chromium diarsenide (CrAs2) [P63/mmc, no. 194]
functional: PBEsol+DMFT
largest lasting moment of a d shell in the paramagnet: 0.193 μB
largest instantaneous moment of a d shell: 2.017 μB
mass enhancement of the quasiparticles: 1.372